Simulation summary

Within r²SCAN+rVV10, rhombohedral KH3C2O6 (No. 148) is found to have a formation energy of -1.43 eV per atom.
Ni4GaGe (Pmn21) was studied in DFT-r2SCAN, where its density equals 9.13 g/cm³, its energy above competing phases equals -3 meV/atom, its cohesive energy equals 4.53 eV/atom and its states at Fermi level equals 0.35 per eV per atom.
hexagonal barium iodide (BaI2) (No. 189) was studied in DFT-HSE06, where its calculated least direct gap equals 3.96 eV.
monoclinic chromium(II) diphosphate (Cr2P2O7) (No. 12) was studied in r²SCAN+U, where its calculated least direct gap equals 2.37 eV.
When Ta5Si3 (I4/mcm) is measured, the formation enthalpy is -76 kcal/mol (298 K). alpha-pentatantalum trisilicide (No. 140) was studied in DFT-r2SCAN, where its formation energy equals -0.62 eV per atom.
wurtzite-derived beryllium silicon nitride was studied in diffusion Monte Carlo on cohesion (with LDA's fixed nodes), where its cohesive energy by diffusion Monte Carlo equals 5.87 eV per atom.
Within DFT-r2SCAN, tetragonal magnesium metaborate (MgB2O4) (No. 82) is found to have a density of 3.15 g/cm³.
orthorhombic ordered FeSb0.5As0.5 (No. 59) was studied in DFT-r2SCAN, where its magnetic moment equals 0.00 μB per atom.
Within DFT-r2SCAN, monoclinic MnO(SO4)·H2O (No. 5) is found to have a calculated least direct gap of 1.74 eV.
orthorhombic LiMn15O32 (No. 69) was studied in r²SCAN+U, where its density equals 5.00 g/cm³, its energy above competing phases equals 74 meV/atom and its states at Fermi level equals 0.22 per eV per atom.
When MnNbO4 (rutile, P42/mnm) is measured, the density is 5.02 g/cm³ (293 K, pycnometry). triclinic MnNbO4 (No. 2) was studied in r²SCAN+U, where its density equals 5.29 g/cm³.
Within DFT-PBEsol, cubic Ti6PbBi (No. 200) is found to have a magnetic moment of 0.00 μB per atom.